First-principles data

non-crystalline InGaZnO₄ formed by cooling at 270 kelvin per picosecond, Zn atom (bonded to 4 O at 1.92 to 2.02 Å), quenched structure 8, no defects by r2SCAN (remark: such values missed their lab check; a learned potential made the glass) -> ⁶⁷Zn quadrupolar coupling constant C_Q 17.0 MHz, quadrupole asymmetry parameter η 0.41